DFT results

Task: estimate the r²SCAN+rVV10 result for C13H17BrO5S (P21).
Answer: average volume of carbon atoms by Bader partitioning 9.2 Å^3, average volume of hydrogen atoms by Bader partitioning 6.6 Å^3, average volume of oxygen atoms by Bader partitioning 16.3 Å^3, average volume of sulfur atoms by Bader partitioning 5.5 Å^3 and average volume of bromine atoms by Bader partitioning 37.9 Å^3

Task: estimate the r2SCAN result for SnTl3Na3O8 (R-3m).
Answer: average volume of sodium atoms by Bader partitioning 8.4 Å^3, average volume of thallium atoms by Bader partitioning 16.3 Å^3, average volume of tin atoms by Bader partitioning 10.1 Å^3 and average volume of oxygen atoms by Bader partitioning 15.7 Å^3

Task: estimate the r2SCAN result for Al3CaSi (I4mm).
Answer: average volume of calcium atoms by Bader partitioning 14.7 Å^3, average volume of aluminum atoms by Bader partitioning 17.0 Å^3 and average volume of silicon atoms by Bader partitioning 34.4 Å^3

Task: estimate the r²SCAN+rVV10 result for Cm2AsSe (R-3m).
Answer: Bader basin volume averaged over Cm sites 21.0 Å^3, average volume of arsenic atoms by Bader partitioning 29.9 Å^3 and average volume of selenium atoms by Bader partitioning 29.7 Å^3

Q: What does r2SCAN give for Hg2CdO6Se (P-1)?
A: The average volume of mercury atoms by Bader partitioning is 22.1 Å^3, the average volume of cadmium atoms by Bader partitioning is 14.4 Å^3, the average volume of selenium atoms by Bader partitioning is 8.4 Å^3 and the average volume of oxygen atoms by Bader partitioning is 14.7 Å^3.

Q: What does r2SCAN give for Pr(HCO2)3 (R3m)?
A: The average volume of praseodymium atoms by Bader partitioning is 16.8 Å^3, the average volume of hydrogen atoms by Bader partitioning is 4.7 Å^3, the average volume of carbon atoms by Bader partitioning is 5.9 Å^3 and the average volume of oxygen atoms by Bader partitioning is 14.3 Å^3.

Task: estimate the r²SCAN+rVV10 result for Y6SiTe5 (C2/m).
Answer: average volume of yttrium atoms by Bader partitioning 17.1 Å^3, average volume of silicon atoms by Bader partitioning 35.5 Å^3 and average volume of tellurium atoms by Bader partitioning 40.7 Å^3

Q: What does r2SCAN give for AlGaMgO4 (Imma)?
A: The average volume of magnesium atoms by Bader partitioning is 4.2 Å^3, the average volume of gallium atoms by Bader partitioning is 8.7 Å^3, the average volume of aluminum atoms by Bader partitioning is 3.2 Å^3 and the average volume of oxygen atoms by Bader partitioning is 12.9 Å^3.